Calculated properties

At the B3LYP-D4/C-PCM level, Al-N bond breaking by HBr(aq) in AlN modeled as an Al(OH)<sub>2</sub>(H<sub>2</sub>O)-NHAl(OH)<sub>2</sub>(H<sub>2</sub>O) cluster (with 3 extra waters treated explicitly, 1 mol L⁻¹ preassembled etchant, metal first coordinates the incoming group) (remark: this method missed its lab check; the metal has fewer neighbors than in many solids, so may react far more easily than its film; the metal may hold too few waters; ωB97M-V's barriers on metals are below measured ones; forms with a further bridge, which can be much lower, were left out) shows an increase in Gibbs energy at 25 °C across the pair of points setting the barrier in ωB97M-V of 75.8 kJ/mol.
At the r2SCAN with semicore states level, an O atom (bonded to 2 In and 1 Ga at 1.83 to 2.11 Å) in amorphous In-Ga-O with In:Ga = 1:1 (sample 7, generated by quenching, no defect introduced) (remark: such values missed their lab check; a learned potential made the glass) shows a ¹⁷O C_Q of 3.72 MHz.
At the G0W0@ωB97X-D3(BJ)//ωB97X-D3(BJ) level, gaseous iPr (name: isopropyl radical) (remark: not checked against measurements) shows a binding energy of occupied level 13, counted from the highest, with levels of like energy grouped of 24.9 eV.
At the r2SCAN on r2SCAN+rVV10 geometries level, a surface Si atom (bonded to 2 Si and 4 Ti, and to C of the adsorbate; 0.1 Å below the adsorbate-free surface's top heavy atom) beside intact adsorbed CF on clean C54-TiSi<sub>2</sub>(001) slab (at a coverage of 0.64/nm²) (remark: the thin slab distorts; the surface is metastable, as it has a lower form; at best metastable, as a reacted form is lower) shows a ground-state QTAIM charge of Si of 0.24 e and a q<sub>Bader</sub>(Si) with the core hole (hole charge included) of -0.48 e.
According to LC-ωPBE-D3(BJ)/SMD//B3LYP-D4 with no outer waters, the aqueous conversion of [Cd(C2H7O7P2)(H2O)4]⁺ (octahedral, singlet, ligand bound by 1 alcohol OH and 1 phosphoryl O, protonated at coordinated alcohol O and phosphoryl O ×3) to [Cd(C2H7O7P2)(H2O)3]⁺ (octahedral, singlet, ligand bound by 1 alcohol OH and 2 phosphoryl O, protonated at coordinated alcohol O and phosphoryl O ×3) (balanced by liquid water; ligand, in any protonation state: 1-hydroxyethane-1,1-diphosphonate) (remark: not checked against measurements) has a standard Gibbs free energy change at 25 °C of -5.9 kJ/mol.
According to CCSD(T)//ωB97X-D3(BJ), HfF<sub>4</sub>(PH<sub>3</sub>)(g) dissociating to HfF<sub>4</sub>(g) and PH<sub>3</sub>(g) (remark: not checked against measurements) has a bond dissociation energy at 0 K of 0.41 eV.
According to DD-r2SCAN + one-dimensional multiphonon theory with HSE06 coupling, the C<sub>O</sub> defect in corundum (Al<sub>2</sub>O<sub>3</sub>) (spin-polarized, total moment 1 μB at charge state +3 and 0 μB at charge state +2) (remark: it has rearranged away from the named sites; the repulsion is overstated; such values missed their lab check badly, and real capture can be far faster) has a direct MPE hole capture cross section at 300 K (initial charge +2) of 5e-24 cm².
According to harmonic transition-state theory on RPBE//rev-vdW-DF2, the elementary step Mo(PF<sub>3</sub>)<sub>2</sub>* + * → Mo(PF<sub>3</sub>)* + PF<sub>3</sub>* on Si-terminated Mo<sub>5</sub>Si<sub>3</sub>(110) (remark: a ligand is bound by another atom than usual; an earlier saddle may be higher) has a log10 of the reverse rate constant in s⁻¹ at 300 °C, per site at unit coverages of 2.0.